Calculated properties

| formula | symmetry | theory | optical transition energy (median) [eV] |
|---|---|---|---|
| Cs2Rb4Au6Sb3As | Pm, monoclinic | r2SCAN0 | 4.380 |